Computed values

crystal & case & theory & remark & result \\
\hline
a-Si3N4 with 4.3 NH2/nm² and 4.3 NH/nm² & C atom (in C11H20O2; bonded to O and 2 C, and to N of the surface) of reacted 2,2,6,6-tetramethyl-3,5-heptanedione (enol) (inserted into a surface Si-N bond), at a coverage of 0.43/nm² & PBEsol ΔSCF on r²SCAN+rVV10 geometries & not checked against measurements; one small patch, and a learned potential made the glass; the surface is metastable, as it has a lower form; other products may be lower & core-level C 1s binding-energy shift (relative to C bonded to O and 2 C in gaseous Hthd, 1.25, 1.43 and 1.53 Å from its heavy neighbours) -1.10 eV \\
bare m-HfO2(-111) surface & C atom (in C3H7O; bonded to 3 H and C; one of 2 alike) of the adsorbed product of the step Ti(OiPr)4 → Ti(OiPr)3* + OiPr*, at a coverage of 0.76/nm² & HSE06 ΔSCF on r²SCAN+rVV10 geometries & not checked against measurements; the product may have lower forms & core-level C 1s binding-energy shift (relative to C bonded to 3 H and C in gaseous Ti(OiPr)4) -0.62 eV \\
bare amorphous Al2O3 & C atom (bonded to 3 H and C) of intact adsorbed acetic acid, coverage 0.90 per nm² & HSE06 ΔSCF on r²SCAN+rVV10 geometries & not checked against measurements; one small patch, and a learned potential made the glass; at best metastable, as a reacted form is lower & C 1s core-level shift with respect to C bound to 3 H and another C in gaseous AcOH 0.40 eV \\
α-cristobalite SiO2(101) at a surface fluorine coverage of 4.9 nm⁻² & C atom (in C2H6N; bonded to 3 H and N; one of 2 alike) of reacted Zr(NMe2)4 (split into C6H18FN3Zr (with F from the slab, on O and Si) and C2H6N (on Si)), at a coverage of 0.61/nm² & PBEsol ΔSCF on r²SCAN+rVV10 geometries & not checked against measurements; other products may be lower & C 1s core-level binding-energy shift relative to C bonded to 3 H and N in gaseous Zr(NMe2)4, averaged over 8 such atoms 0.84 eV \\
cubic diamond (carbon) & Al_C–Mg_C center, charge -1, atom: C with 3 C at 1.51 to 1.52 Å and 1 Al at 1.87 Å, 1.9 Å from the defect & PBEsol ΔSCF on r²SCAN geometries & such values missed their lab check; one k-point can split like atoms by about 0.3 eV & C 1s core-level binding energy shift from the defect-free crystal -3.13 eV \\
clean Si(111) 2×2, adatom/rest-atom reconstructed & C atom (in C2H4O2; bonded to 2 O and C, and to Si of the surface) of reacted acetic acid (inserted into a surface Si-Si bond), at a coverage of 0.65/nm² & PBEsol ΔSCF on r²SCAN+rVV10 geometries & not checked against measurements; the real surface's full reconstruction is left out; other products may be lower & C 1s core-level shift with respect to C bound to 2 O and another C in gaseous AcOH -3.42 eV \\
(0001)-oriented AlN with three-quarters of a monolayer of fluorine atoms, referenced to the topmost aluminum layer & C atom (bonded to 2 O and C) of intact adsorbed acetic acid, at a coverage of 1.00/nm² & PBEsol ΔSCF on r²SCAN+rVV10 geometries & not checked against measurements; the slab has an unscreened polarization field; a bond of the surface opens; less sure, as electrons probably drifted into a level that the hole pulls down & C 1s core-level shift with respect to C bound to 2 O and another C in gaseous AcOH 1.18 eV \\